DFT results

We ran rev-vdW-DF2 on Bi2GeTe4 [R-3m, no. 166] and found that its net magnetic moment μ is 0.0 μB per atom.
When W2Fe3Si [P63/mmc] is calculated with r2SCAN meta-GGA, the net magnetic moment μ is 1.2 μB per atom.
We ran r2SCAN meta-GGA on Li2Ni(CO3)2 [P21/c] (remark: the magnetic order is undecided) and found that its net magnetic moment μ is 0.2 μB per atom.
We ran r2SCAN meta-GGA on TiMg [Cmme, no. 67] and found that its net magnetic moment μ is 0.0 μB per atom.
We ran r2SCAN meta-GGA on Cu13Li3 [Im-3m, no. 229] and found that its net magnetic moment μ is 0.0 μB per atom.
When SnBeAg2S4 [I-4, no. 82] is calculated with r²SCAN+rVV10, the net magnetic moment μ is 0.0 μB per atom.
We ran r2SCAN meta-GGA on ordered Zr0.25Ti0.75N [Cmmm, no. 65] and found that its net magnetic moment μ is 0.0 μB per atom.
When Ni3Mn [I4/mmm, no. 139] is calculated with r2SCAN meta-GGA, the net magnetic moment μ is 1.4 μB per atom. Experiment gives Ni3Mn (phase not stated) a saturation moment per atom of 1.02 μB.
We ran r2SCAN meta-GGA on NdNi4Al6 [P-6m2] (remark: 4f moments left out) and found that its net magnetic moment μ is 0.0 μB per atom.
We ran r2SCAN meta-GGA on BeSiAsP [I212121, no. 24] and found that its net magnetic moment μ is 0.0 μB per atom.
When Pt2Ti [Immm, no. 71] is calculated with r2SCAN meta-GGA, the net magnetic moment μ is 0.0 μB per atom.
We ran r²SCAN+U on Sr2MnReO6 [C2/m] and found that its net magnetic moment μ is 0.4 μB per atom. Measurements on Sr2MnReO6 (double perovskite, P21/c) find a saturation moment per atom of 0.28 μB (4.2 K, at 5 T).
When KNaCl2 [R-3m] is calculated with r²SCAN+rVV10, the net magnetic moment μ is 0.0 μB per atom.
We ran r²SCANh on α-Sn2P2O7 and found that its net magnetic moment μ is 0.0 μB per atom.
We ran r2SCAN meta-GGA on Ce3As2N2 [R-3m, no. 166] and found that its net magnetic moment μ is 0.0 μB per atom.
We ran r²SCAN+rVV10 on RbGeBr3 [Pna21, no. 33] and found that its net magnetic moment μ is 0.0 μB per atom.
We ran r2SCAN meta-GGA on Al4CoFe2 [I4/mmm, no. 139] and found that its net magnetic moment μ is 0.3 μB per atom.
When C15 Pt2Sr is calculated with r2SCAN meta-GGA, the net magnetic moment μ is 0.0 μB per atom.
We ran r2SCAN meta-GGA on NbTi5C3 [C2/m, no. 12] (remark: the magnetic order is undecided) and found that its net magnetic moment μ is 0.0 μB per atom.
We ran r²SCAN+D4 on BiGeTe3 [P-31m, no. 162] and found that its net magnetic moment μ is 0.0 μB per atom.
We ran r²SCAN+rVV10 on Re2VO9 [Cmc21, no. 36] and found that its net magnetic moment μ is 0.0 μB per atom.
When Ba4BiInO8 [Cmmm] is calculated with r2SCAN meta-GGA, the net magnetic moment μ is 0.0 μB per atom.
When PtCu2Y2SrBa2O10 [C2/m, no. 12] is calculated with r2SCAN meta-GGA, the net magnetic moment μ is 0.0 μB per atom.
We ran r2SCAN meta-GGA on BaKP [F-43m, no. 216] and found that its net magnetic moment μ is 0.0 μB per atom.
We ran r2SCAN meta-GGA on rock-salt YSb [Fm-3m, no. 225] and found that its net magnetic moment μ is 0.0 μB per atom.
When Ga2Sc6O [Fm-3m, no. 225] is calculated with r2SCAN meta-GGA, the net magnetic moment μ is 0.4 μB per atom.
We ran r²SCANh on Zr2PbCaO6 [P1, no. 1] and found that its net magnetic moment μ is 0.0 μB per atom.
When AlCr3 [R-3m, no. 166] is calculated with r2SCAN meta-GGA, the net magnetic moment μ is 0.0 μB per atom.
We ran r2SCAN meta-GGA on CrTi4C4 [I4/m, no. 87] and found that its net magnetic moment μ is 0.0 μB per atom.
We ran GGA-PBEsol on Cr3B4 [Immm, no. 71] and found that its net magnetic moment μ is 0.0 μB per atom.
We ran r2SCAN meta-GGA on Zr3Ge2 [P4/mbm] and found that its net magnetic moment μ is 0.0 μB per atom.
We ran r²SCAN+U+rVV10 on Magnéli phase V6O11 and found that its net magnetic moment μ is 0.5 μB per atom.